First-principles data

1. Cs₂CuSbSe₄ (space group Fddd, no. 70): HSE06 calculated minimum direct band gap 1.47 eV
2. rhombohedral CsGeBr3 (space group R3m): r2SCAN calculated minimum direct band gap 1.57 eV
3. KH₄F₅ (space group C222₁, no. 20): r2SCAN+rVV10 V/N 12 Å³/atom
4. TlLuHgSe₃ (space group P1̄, no. 2): r2SCAN with spin-orbit coupling spin splitting at the top of the valence band with the r2SCAN meta-GGA 0.000 meV, Rashba spin-orbit coupling strength at the top of the valence band in r2SCAN 0.00 eV Å, r2SCAN spin splitting at the conduction band minimum 0.000 meV, Rashba coupling strength α_R at the bottom of the conduction band in r2SCAN 0.00 eV Å, r2SCAN VBM valley splitting 0.000 meV